First-principles data

Compound  Space group  System  Theory  Remark  ΔE_sub [eV]
CoTiSi  No. 189  Nb-on-Ti substitution (Nb(Ti)), 1 in every 9 substituted  PET-OMAD-S (machine-learned potential)  -  0.44
TiV  P4/nmm  Hf substituting for Ti, 1 in 16  PET-OMAD-S (machine-learned potential)  -  0.17
AgNi2Zr2  No. 127  Cu-on-Ni substitution (Cu(Ni)), 1 in every 12 substituted  DFT (PBEsol)  -  0.55
IrSc3O  No. 63  Se-on-O substitution (Se(O)), 1 in every 6 substituted  HSE06 hybrid DFT  -  4.24
SnInAg6  No. 187  Sb-on-Sn substitution (Sb(Sn)), 1 in every 6 substituted  PET-OMat-S (machine-learned potential)  -  0.16
Sr3Ti2RuO9  Cmmm  Nb substituting for Ti, 1 in 4  DFT (PBEsol)  doubtful  0.61
GaZnAsS  No. 160  Sn-on-Ga substitution (Sn(Ga)), 1 in every 13 substituted  N12  doubtful: it includes the strain energy of another functional's geometry  1.66
LiAuC2  P-6m2  Cd substituting for Au, 1 in 12  PET-OMat-S (machine-learned potential)  -  0.17